Simulation summary

Formula & Space group & Case & measured & Functional & Remark & Result \\
\hline
GaAl4PAs4 & R3m & +2.25% shear strain between [1-100] and [11-20] & - & PET-OMAD-S (machine-learned potential) & - & E_strained − E_unstrained 1.443 meV/atom; τ_shear 0.923 GPa \\
TiZrPtSe6 & Cm & - & - & r2SCAN+rVV10 & - & atomic volume 23 Å³/atom \\
face-centered cubic argon & - & - & electron mass 0.5 m_e (solid, from Wannier series of Xe impurity, impurity exciton spectra) & HSE06+D3 & - & average electron effective mass 0.60 m₀ \\
Cu4NiSn & C2 & - & - & TM & - & mean density of states in a window of roughly ±0.2 eV centred on EF 0.397 states/eV per atom \\
V2N & P42/mnm & - & - & mBEEF & - & mean density of states in a window of roughly ±0.2 eV centred on EF 0.865 states/eV per atom \\
In2SiO5 & Pnma & - & - & r²SCAN & - & directional harmonic mean hole mass ⟨1/mh*⟩⁻¹ 3.639 m₀ \\
Zr2MgN & C2/m & - & - & GGA-PBEsol & - & calculated bandgap energy 0.0 eV \\
Ta2Ag9Ni & P4/mmm & - & - & SevenNet-0 (machine-learned potential) & doubtful: it relaxed to a cell whose proportions differ from the given one's by over 8% & lowest optical phonon frequency at Γ (imaginary shown as negative) 50.36 cm⁻¹ \\
ordered MgTe0.2Se0.8 & Immm & - & - & vdW-DF & doubtful & average electron effective mass 0.29 m₀ \\
Au2SrSe2 & C2/c & - & - & PET-OMat-S (machine-learned potential) & doubtful & polycrystalline shear modulus in the Voigt-Reuss-Hill approximation 7.40 GPa; Hill Young's modulus EH 20.46 GPa; VRH Poisson's ratio 0.382; polycrystalline P-wave velocity 2.215 km/s; polycrystalline transverse sound velocity 0.967 km/s; Debye temperature (elastic) 108.6 K \\
ScCrO4 & Cmcm & - & - & LDA & doubtful: it includes the strain energy of another functional's geometry & formation energy -2.7 eV per atom \\
CaSbAsO6 & P-31m & on the lattice of SrSbAsO6 & - & GW (G0W0@r2SCAN) & - & calculated lowest direct bandgap 5.358 eV \\
tungsten mononitride (WN) & Pnma & - & WN (δ, WC-type, P-6m2): formation enthalpy -24.5 kJ/mol (298 K) & RPA@r2SCAN & - & formation energy -0.2 eV per atom \\
VAg2PO6 & C2/m & under biaxial strain of +1% in the (100) plane & - & HLE17 & - & average electron effective mass 5.17 m₀ \\
SnInAu6 & Cmmm & under +2.25% shear between [100] and [010] & - & r²SCAN & - & reflectivity R(λ = 589 nm) 73.77 %; index of refraction n for 589 nm light 1.719; k (589 nm) 4.338; k (193 nm) 1.759 \\
GaCuZn2Se4 & Fmm2 & - & - & LDA & - & atomic volume 22 Å³/atom \\
MoZn4Cd2 & I4/mmm & - & - & r²SCAN & - & bulk elastic modulus 96 GPa \\
PtFe2W & I-4m2 & - & - & HSE & - & calculated bandgap energy 0.0 eV \\
C6N6Se3 & P21/m & - & - & rVV10 & - & mass density 2.706 g/cm³; mean nearest-neighbor separation 1.407 Å; a-axis length 7.586 Å; unit cell dimension b 6.247 Å; c lattice constant 10.36 Å; cell angle beta (conventional cell) 100.7 ° \\
Zr4NbN4 & I4/m & - & - & GGA-PBEsol & - & C33 485.0 GPa; C44 114.2 GPa; VRH Poisson's ratio 0.256; polycrystalline P-wave velocity 7.572 km/s; polycrystalline transverse sound velocity 4.338 km/s; Debye temperature (elastic) 614.6 K \\
Al2PtRh & P4/mmm & - & - & r²SCAN & - & reflectivity R(λ = 589 nm) 41.90 %; index of refraction n for 589 nm light 2.054; k (589 nm) 2.194; index of refraction n for 193 nm light 2.214; k (193 nm) 1.467 \\
hydrogen chloride (HCl) & Pnma & at 3 gigapascals & - & rev-vdW-DF2 & - & directional harmonic mean hole mass ⟨1/mh*⟩⁻¹ 1.113 m₀ \\
Ba3Ni2O6 & I4/mmm & - & - & GGA-PBEsol & - & net magnetization 0.2 μ_B/atom \\
RuMnSi4 & P4/mmm & keeping the MnFeSi4 lattice & - & WC & - & mean density of states in a window of roughly ±0.2 eV centred on EF 0.463 states/eV per atom \\